Simulation summary

| Formula | Space group | Case | Method | Remark | Enthalpy of formation [eV atom⁻¹] | experimental value |
|---|---|---|---|---|---|---|
| VW2 | I4/mmm | - | DFT (LDA) | - | -0.10 | - |
| TiVPtSe6 | Cm | ultrathin sheet, 1 ML | r2SCAN+D3(BJ) | - | -0.73 | - |
| Ag3Sn | Imm2 | - | MACE-MPA-0 (machine-learned potential) | - | 0.01 | Ag3Sn (Pmmn): formation enthalpy = -16.8 kJ/mol (298 K) |
| KNa2CrO4 | I-42m | - | r2SCAN+rVV10 | doubtful: it includes the strain energy of another functional's geometry | -2.04 | - |